Calculations on CrCo5As (P4/mmm) with PBEsol+DMFT yield a maximum long-time d-shell magnetic moment in the paramagnetic phase of 0.518 Bohr magnetons and a largest instantaneous d-electron local moment of 2.112 Bohr magnetons.

With DFT-HSE06, we obtain for a neutral native fluorine interstitial in Rb₂CaZnF₆ (Fm3̄m) (40 atoms per supercell) a largest displacement of a host atom of 0.651 Å.